Q: What does r2SCAN+rVV10 give for initially bare Rh(111), after adsorbing 1.3 I per nm² (0.75 nm² cell) (remark: from a provisional projection; its electronic state is in doubt; r2SCAN+rVV10's magnetism here may be an artefact)?
A: The initial-state average ICOHP of the back bonds to Rh left unbroken, for surface Rh that gains 1 added I neighbors is -1.27 eV and the mean ICOHP per intact Rh–Rh back bond in the modified surface, surface Rh carrying 1 added I is -1.19 eV.

Task: estimate the transition-state theory on HSE06-D3(BJ)//r2SCAN+rVV10 result for the reaction O-H* + ZnMe2 → O-ZnMe* + CH4 (first ligand exchange) on hydroxylated Al2O3(0001) of the α phase, with 15.3 bridging OH groups per nm² (slab area 1.37 nm² per cell) (remark: r2SCAN+rVV10 missed its lab check on barriers).
Answer: log10 of the reaction rate per free site (s⁻¹) from the gas phase at 1 Torr and 100 °C 1.9, log10 of the reaction rate per free site (s⁻¹) from the gas phase at 1 Torr and 200 °C 1.8, log10 of the reaction rate per free site (s⁻¹) from the gas phase at 1 Torr and 300 °C 1.8, log10 of the reaction rate per free site (s⁻¹) from the gas phase at 1 Torr and 400 °C 1.8, base-10 log of the elementary-step rate constant, in s⁻¹, from the adsorbed initial state at 100 °C 3.4 and base-10 log of the elementary-step rate constant, in s⁻¹, from the adsorbed initial state at 200 °C 5.4

Q: What does HSE06 give for Cd on Ga's site next to S on N's site in wurtzite GaN in P63mc (in its lowest form at each charge) (remark: not checked against measurements)?
A: The V_rel (q = 0) is 19.9 Å³, the strain derivative of the formation energy in charge state 0 under tensile biaxial strain in the (001) plane is -363 meV/%, the dE_f/dε for uniaxial stress ∥ [100] (ε > 0 in tension, q = 0, min. over orientations) is -145 meV/% and the maximum ∂E_form/∂ε over orientations, uniaxial tension along [100] with lateral relaxation, charge state 0 is -112 meV/%.

Q: What does ωB97X-D3(BJ) give for the transition state of the gas-phase oxidative addition Rh(hfac)(CO)2 + SiH2Cl2 → RhH(SiHCl2)(hfac)(CO)2 (singlet path; hfac: hexafluoroacetylacetonate)?
A: The d(Si–H) of the breaking bond is 1.58 angstrom, the Mayer bond index of the breaking Si···H bond is 0.62, the r_Rh–Si (forming bond) is 2.54 angstrom, the MBO(Rh···Si) for the bond being formed is 0.50, the r_Rh–H (forming bond) is 1.82 angstrom and the MBO(Rh···H) for the bond being formed is 0.36.

Q: What does HSE06 ΔSCF give for an added Se atom (bonded to 3 Si at 2.41 to 2.50 Å; 3.7 Å into the amorphous Si3N4 from the interface) at an N dangling bond (backed by two Si) with Se in place of the N (charge -2; 3.7 Å into the amorphous Si3N4 from the interface) in a stack of SiO2-covered Si3N4 (remark: atoms' shifts narrowly missed their lab check; one small model of the interface; atoms move off their sites)?
A: The EB(Se 3d, solid, from a-Si3N4 VBM) − EB(Se 3d, H2Se gas, from E_vac) is -11.64 eV.

Q: What does transition-state theory on r2SCAN+rVV10 give for the reaction O-H* + In(acac)3 → O-In(acac)2* + Hacac (first ligand exchange) on hydroxylated rutile SnO2(110) with 4.7 terminal OH and 4.7 μ-OH per nm² (periodic surface cell, 1.29 nm²) (remark: this method missed its lab check on barriers; crowded by its periodic images; sensitive to the slab's thickness; the products lie above the transition state; the saddle may be that of another motion)?
A: The log10[k(100 °C)/s⁻¹], starting from the adsorbed state is 10.1, the log10[k(200 °C)/s⁻¹], starting from the adsorbed state is 10.7, the log10[k(300 °C)/s⁻¹], starting from the adsorbed state is 11.1 and the log10[k(400 °C)/s⁻¹], starting from the adsorbed state is 11.4.

Q: What does optB88-vdW on rev-vdW-DF2 geometries give for an ordered monolayer of the carboxylic acid C3H6O2 (R-COOH → RCOO* + H*, R = ethyl, H* on a surface anion) on bare wurtzite ZnO(10-10) (3.98 molecules per nm², 2 per cell) (remark: not checked against measurements)?
A: The reaction energy per molecule relative to the uncoated surface and gas-phase molecules (negative = favorable) is -2.38 eV.

Q: What does r2SCAN+rVV10 give for the band of the O-H stretch of hydrogen-bonded OH bonded to two Hf (one mode per cell) at the reacting site before the step O-H* + HfCl4 → O-HfCl3* + HCl on a-HfO2 with 6.7 surface OH sites per nm² (supercell cross-section 1.2 nm²) (remark: one small patch, and a learned potential made the glass)?
A: The mean length of the bonds involved in the stretch is 0.978 angstrom, the longitudinal Cartesian force constant between the bonded atoms is 43.0 eV/Å² and the d(H···O) is 2.18 angstrom.

Q: What does PBEsol ΔSCF on HSE06 geometries give for a Si atom (bonded to 1 H at 1.53 Å, 1 O at 1.64 Å and 2 Si at 2.35 to 2.38 Å; 2.2 Å from the defect's centre; 1.0 Å into the Si from the interface) at a regular Si-Si bond with added F (charge 0; spin moment 1 μB; 0.9 Å into the Si from the interface) in a stack of Si4O5N2 on (001)-oriented Si (remark: atoms' shifts narrowly missed their lab check; one small model of the interface; a bond of the stack has broken; the frozen core made Si's shifts 12% too large in test molecules)?
A: The contribution of initial-state effects to the silicon 2p XPS shift compared with the same atom without the defect is -0.29 eV and the final-state relaxation contribution to the Si 2p BE shift vs. the same atom with no defect is 0.09 eV.

Q: What does r2SCAN on a learned potential's geometries give for one additional S atom incorporated in an amorphous Ti37Al27C36 matrix (averaged over structural models) (remark: a learned potential made the glass)?
A: The ⟨l⟩ along the easiest endless path is 1.4 angstrom.

Task: estimate the rev-vdW-DF2//r2SCAN+rVV10 result for the removal of one surface atom as H2O(g) on fluorinated MgO(111) with 13.1 bridging F per nm² and 6.6 adsorbed HF per nm² (0.92 nm^2 surface supercell) (remark: not checked against measurements; a rebuilt layer, which a real surface needn't reach; an upper bound).
Answer: minimum removal energy over the sites sampled, any ligands coming from the surface 1.12 eV

Task: estimate the HSE06//r2SCAN+rVV10 result for the removal of one surface atom as GeCl3(g) on initially clean Ge(100)-p(2×2) with buckled dimers after adsorption of 7.8 Cl atoms per nm² (1.28 nm^2 surface supercell) (remark: not checked against measurements; a rebuilt layer, which a real surface needn't reach; an upper bound).
Answer: minimum removal energy over the sites sampled, any ligands coming from the surface 2.15 eV

Q: What does transition-state theory on r2SCAN+rVV10 with PBEsol's prefactor give for one Ru adatom at the triangular-microfaceted B step of the Hf(0001) surface (remark: this method missed its lab check on barriers; the adatom is metastable, as it's lower once it enters or rearranges the surface; the slab's magnetism may be an artefact)?
A: The hopping rate per path along the step edge, at its foot, at 25 °C is 7.2e+09 s⁻¹, the hopping rate per path along the step edge, at its foot, at 100 °C is 2.3e+10 s⁻¹ and the hopping rate per path along the step edge, at its foot, at 250 °C is 9.1e+10 s⁻¹.

Q: What does HSE06 give for a complex of the oxygen vacancy and a sulfur dopant on an oxygen site (VO–SO) in monoclinic gallia (O sites: CN = 3 to Ga, d_avg = 1.91 Å, and CN = 4 to Ga, d_avg = 2.01 Å, M = 1 μB (q = +3), 0 μB (q = +2)) (remark: one charge is never the lowest (negative U); the same atoms are lower as another defect; the pair isn't bound at some charges; such barriers missed their lab check, and real ones can be far lower)?
A: The nonradiative electron capture barrier in the Marcus approximation, charge state +3 before capture is 1.37 eV.

Q: What does HSE06-D3(BJ)//r2SCAN+rVV10 give for the reaction Si-H* + GeBr4 → Si-GeBr3* + HBr (ligand exchange on a hydrogen-ended surface) on hydrogen-passivated Si(100)-2×1 surface with one H bonded to each dimer Si atom (slab area 1.18 nm² per cell) (remark: not checked against measurements)?
A: The transition-state energy above the adsorbed reactants is 1.53 eV, the transition state energy ETS referenced to the non-interacting reactants is 0.91 eV, the reverse activation barrier Ea,r with respect to the adsorbed products is 1.63 eV and the largest energy rise from any state to any later state along the reaction coordinate, including product desorption is 1.53 eV.

Task: estimate the harmonic transition-state theory on rev-vdW-DF2 result for the dissociation of adsorbed HI into adsorbed H and I on Ru(0001) with 9.8 preadsorbed CO per nm² (cell cross-section 1.02 nm^2) (remark: this method missed its lab check on clean surfaces' barriers; any barrier to entering the layer is left out; the saddle is mainly another motion than the bond's breaking).
Answer: log10 of the reactive uptake coefficient at 300 °C, excluding site blocking by the layer 0.0